Calculated properties

Task: estimate the DFT-HSE06 result for a Si atom (bonded to 4 O at 1.60 to 1.62 Å; 4.0 Å from the defect's centre; 2.4 Å into the amorphous SiO2 from the interface) at interstitial H (charge -1; 0.6 Å into the amorphous SiO2 from the interface) in a stack of SiO2 on Si(111) (remark: one small model of the interface; a lower structure may be missing).
Answer: q_IAO(Si) in the ground state 1.82 e